Calculated properties

## BaMn2Bi2O (P4/mmm)
HSE results
magnetic moment per atom: 0.00 μ_B/atom

## ZnPtAs (F-43m)
N12 results
heat of formation: -0.31 eV atom⁻¹

## tetragonal RbLiWO<sub>4</sub> (I-4), -3.6% uniaxial strain along [001], other dimensions held
GGA-PBEsol results
lowest zone-centre optic mode frequency (negative when imaginary): 80.99 cm^-1

## orthorhombic Ga<sub>2</sub>AlP<sub>2</sub>As (Imm2), +1% biaxial strain in the (010) plane
r²SCAN results
strain energy per atom: 2.278 meV/atom
mean in-plane stress (negative in compression): 1.794 GPa

## HgTe (P42/mnm), +0.5% biaxial strain in the (001) plane
r²SCAN results
unit cell dimension a: 8.079 angstrom
c: 4.628 angstrom
density ρ: 7.216 g/cm3
⟨d<sub>NN</sub>⟩: 2.816 angstrom
shortest Te nearest-neighbour distance: 2.816 angstrom
largest Te–ligand distance in the first coordination shell: 2.905 angstrom
experiment: unstrained HgTe (cubic, F-43m): density = 8120 kg/m³

## ZrPtO4 (I41md), on the lattice of TiPtO4
GGA-PBEsol results
remark: without LO-TO splitting
highest-frequency Γ mode without LO–TO splitting: 885 cm^-1

## Fe8Co2GaSn (I4/mmm)
PET-OMat-S (machine-learned potential) results
Hill shear modulus: 65.28 GPa
Young's modulus (Voigt–Reuss–Hill average): 164.1 GPa
largest normal-mode wavenumber at the simulation cell's Brillouin-zone center: 283.2 cm^-1
enthalpy of mixing ΔH<sub>mix</sub> from the P4/mmm end members Fe<sub>4</sub>CoGa and Fe<sub>4</sub>CoSn: 0.303 meV/atom
Voigt-Reuss-Hill Poisson ratio ν<sub>VRH</sub>: 0.257
v<sub>L</sub> (polycrystal): 4.853 km/s

## monoclinic In<sub>2</sub>Al<sub>2</sub>N<sub>3</sub>As (Pm)
r2SCAN+SOC results
heat of formation: -0.48 eV atom⁻¹